DFT results

crystal & space group & case & theory & remark & highest-frequency Γ mode without LO–TO splitting [1/cm] \\
\hline
PdIn & P63/mmc & - & r2SCAN meta-GGA & without LO-TO splitting & 186 \\
Al4NP2As & Pm & fixed Ga4NP2As cell & DFT (PBEsol) & without LO-TO splitting & 606 \\
LaFeGe3 & I4mm & -0.75% equibiaxial strain in (001) & DFT (PBEsol) & without LO-TO splitting & 316 \\
In4BP5 & R3m & - & DFT (PBEsol) & without LO-TO splitting & 709 \\
ZrTiAg & I4mm & ε_[100] = +2%, uniaxial & EAM (force field) & without LO-TO splitting & 222 \\
MgAg2SnS4 & P-42m & - & DFT (PBEsol) & without LO-TO splitting & 338 \\
rock salt HfN & - & strained +3.6% in shear between [110] and [001] & PET-OMAD-S (machine-learned potential) & without LO-TO splitting & 517 \\
O1-NiO2 & - & ε_[1-100] = -1.6%, uniaxial & r2SCAN+D3(BJ) & without LO-TO splitting & 689 \\
AgTlSe2 & R-3m & +1.2% equibiaxial strain in (11-20) & HSE06 hybrid DFT & without LO-TO splitting & 125 \\
ordered Cd0.2Zn0.8S0.6Te0.4 & R3m & - & HSE06 hybrid DFT & without LO-TO splitting & 331 \\
BaCuZnIn & R3m & - & DFT (PBEsol) & without LO-TO splitting & 186 \\
Mn2CoZn & P4mm & - & HSE06 hybrid DFT & without LO-TO splitting & 227 \\
Ti2Rh & I4/mmm & - & AM05 & without LO-TO splitting & 348 \\
GeBi2SeTe3 & R3m & +2.4% biaxial strain in the (11-20) plane & GFN1-xTB (tight binding) & without LO-TO splitting & 230 \\
CsCl2 & I4/mmm & - & DFT (PBEsol) & without LO-TO splitting & 342 \\
IrRh2Al4 & Cmmm & - & PET-OMat-S (machine-learned potential) & without LO-TO splitting & 365 \\